Sn2P2S6 (space group R-3)
functional: r2SCAN+rVV10
unsigned quadrupole coupling constant (QCC) of S: 27.7 MHz
highest pure quadrupole resonance frequency of sulfur: 13.9 MHz

K2Zn(SeO3)2 (space group #166)
functional: DFT (r2SCAN)
unsigned quadrupole coupling constant (QCC) of Zn: 1.63 MHz
highest pure quadrupole resonance frequency of zinc: 0.489 MHz
V_zz(Se): -34.9 ×10²¹ V/m²
asymmetry parameter of the electric field gradient at Se: 0.00
V_zz(O): 13.4 ×10²¹ V/m²
asymmetry parameter of the electric field gradient at O: 0.16

Co2Sc3B2N3 (space group #139)
functional: DFT (r2SCAN)
unsigned quadrupole coupling constant (QCC) of B: 0.846 MHz
highest pure quadrupole resonance frequency of boron: 0.423 MHz

Sc4Hf3ZrN8 (space group #166)
functional: DFT (r2SCAN)
unsigned quadrupole coupling constant (QCC) of Zr: 0.960 MHz
highest pure quadrupole resonance frequency of zirconium: 0.288 MHz

Cs4CuAgAs2 (space group #12)
functional: r2SCAN+rVV10
unsigned quadrupole coupling constant (QCC) of Cu: 47.4 MHz
highest pure quadrupole resonance frequency of copper: 23.8 MHz
V_zz(Ag): -22.3 ×10²¹ V/m²
asymmetry parameter of the electric field gradient at Ag: 0.04
V_zz(As): 6.31 ×10²¹ V/m²
asymmetry parameter of the electric field gradient at As: 0.41

Sc2ZrZn (space group P4mm)
functional: DFT (r2SCAN)
unsigned quadrupole coupling constant (QCC) of Zn: 4.99 MHz
highest pure quadrupole resonance frequency of zinc: 1.50 MHz

SrNi2Sn (space group P63/mmc)
functional: DFT (r2SCAN)
unsigned quadrupole coupling constant (QCC) of Ni: 12.5 MHz
highest pure quadrupole resonance frequency of nickel: 6.23 MHz
V_zz(Sn): 21.7 ×10²¹ V/m²
asymmetry parameter of the electric field gradient at Sn: 0.00

SrCu2Zn2 (space group #15)
functional: DFT (r2SCAN)
unsigned quadrupole coupling constant (QCC) of Cu: 24.5 MHz
highest pure quadrupole resonance frequency of copper: 12.3 MHz
V_zz(Zn): 6.05 ×10²¹ V/m²
asymmetry parameter of the electric field gradient at Zn: 0.96
unsigned quadrupole coupling constant (QCC) of Zn: 17.9 MHz
highest pure quadrupole resonance frequency of zinc: 4.76 MHz

LaMnSb3 (space group #57)
functional: r2SCAN+rVV10
unsigned quadrupole coupling constant (QCC) of Mn: 2.41 MHz
highest pure quadrupole resonance frequency of manganese: 0.671 MHz

ordered Zr2Ga2.5Al0.5 (space group #83)
functional: DFT (r2SCAN)
unsigned quadrupole coupling constant (QCC) of Al: 9.23 MHz
highest pure quadrupole resonance frequency of aluminum: 2.77 MHz

ScHfCoSi2 (space group #12)
functional: DFT (r2SCAN)
unsigned quadrupole coupling constant (QCC) of Hf: 1050 MHz
highest pure quadrupole resonance frequency of hafnium: 214 MHz
V_zz(Co): 4.80 ×10²¹ V/m²
asymmetry parameter of the electric field gradient at Co: 0.84
unsigned quadrupole coupling constant (QCC) of Co: 48.8 MHz
highest pure quadrupole resonance frequency of cobalt: 9.67 MHz

Sr3NbN3 (space group #176)
functional: DFT (r2SCAN)
unsigned quadrupole coupling constant (QCC) of Nb: 224 MHz
highest pure quadrupole resonance frequency of niobium: 37.3 MHz
V_zz(N): 3.20 ×10²¹ V/m²
asymmetry parameter of the electric field gradient at N: 0.87
unsigned quadrupole coupling constant (QCC) of N: 1.58 MHz
highest pure quadrupole resonance frequency of nitrogen: 1.53 MHz

LaCoCu (space group #14)
functional: DFT (r2SCAN)
unsigned quadrupole coupling constant (QCC) of Co: 24.7 MHz
highest pure quadrupole resonance frequency of cobalt: 5.29 MHz
V_zz(Cu): 4.78 ×10²¹ V/m²
asymmetry parameter of the electric field gradient at Cu: 0.35
unsigned quadrupole coupling constant (QCC) of Cu: 25.4 MHz
highest pure quadrupole resonance frequency of copper: 13.0 MHz

CsRb2RuF6 (space group #59)
functional: DFT (r2SCAN)
unsigned quadrupole coupling constant (QCC) of Rb: 13.7 MHz
highest pure quadrupole resonance frequency of rubidium: 7.01 MHz
V_zz(Ru): -21.3 ×10²¹ V/m²
asymmetry parameter of the electric field gradient at Ru: 0.12
unsigned quadrupole coupling constant (QCC) of Ru: 236 MHz
highest pure quadrupole resonance frequency of ruthenium: 70.7 MHz

BaAuZn2P (space group #107)
functional: DFT (r2SCAN)
unsigned quadrupole coupling constant (QCC) of Zn: 8.05 MHz
highest pure quadrupole resonance frequency of zinc: 2.37 MHz
V_zz(P): 2.49 ×10²¹ V/m²
asymmetry parameter of the electric field gradient at P: 0.00

V2Fe3Zn2 (space group #65)
functional: DFT (r2SCAN)
unsigned quadrupole coupling constant (QCC) of Zn: 5.42 MHz
highest pure quadrupole resonance frequency of zinc: 1.63 MHz

Hf2CoB2 (space group #65)
functional: DFT (r2SCAN)
unsigned quadrupole coupling constant (QCC) of Co: 6.28 MHz
highest pure quadrupole resonance frequency of cobalt: 1.30 MHz
V_zz(B): 0.27 ×10²¹ V/m²
asymmetry parameter of the electric field gradient at B: 0.36
unsigned quadrupole coupling constant (QCC) of B: 0.262 MHz
highest pure quadrupole resonance frequency of boron: 0.134 MHz

HfTi2AuN (space group #123)
functional: DFT (r2SCAN)
unsigned quadrupole coupling constant (QCC) of Ti: 45.8 MHz
highest pure quadrupole resonance frequency of titanium: 9.81 MHz
V_zz(N): 0.67 ×10²¹ V/m²
asymmetry parameter of the electric field gradient at N: 0.00
unsigned quadrupole coupling constant (QCC) of N: 0.334 MHz
highest pure quadrupole resonance frequency of nitrogen: 0.250 MHz

LiHgZn2F8 (space group #65)
functional: DFT (r2SCAN)
unsigned quadrupole coupling constant (QCC) of Zn: 13.5 MHz
highest pure quadrupole resonance frequency of zinc: 3.69 MHz

NbCoB (space group #62)
functional: DFT (r2SCAN)
unsigned quadrupole coupling constant (QCC) of Co: 18.0 MHz
highest pure quadrupole resonance frequency of cobalt: 3.85 MHz
V_zz(B): 0.23 ×10²¹ V/m²
asymmetry parameter of the electric field gradient at B: 0.47
unsigned quadrupole coupling constant (QCC) of B: 0.225 MHz
highest pure quadrupole resonance frequency of boron: 0.116 MHz

NiPt12Cu6 (space group #148)
functional: DFT (r2SCAN)
unsigned quadrupole coupling constant (QCC) of Cu: 4.59 MHz
highest pure quadrupole resonance frequency of copper: 2.54 MHz

HfNb2Mo (space group #123)
functional: DFT (r2SCAN)
unsigned quadrupole coupling constant (QCC) of Nb: 12.3 MHz
highest pure quadrupole resonance frequency of niobium: 2.05 MHz
V_zz(Mo): 0.74 ×10²¹ V/m²
asymmetry parameter of the electric field gradient at Mo: 0.00
unsigned quadrupole coupling constant (QCC) of Mo: 0.393 MHz
highest pure quadrupole resonance frequency of molybdenum: 0.118 MHz

C10H16CoN2O4S4 (space group P21/c)
functional: r2SCAN+rVV10
unsigned quadrupole coupling constant (QCC) of Co: 147 MHz
highest pure quadrupole resonance frequency of cobalt: 30.1 MHz

Na3In3IrO8 (space group #166)
functional: DFT (r2SCAN)
unsigned quadrupole coupling constant (QCC) of In: 172 MHz
highest pure quadrupole resonance frequency of indium: 28.7 MHz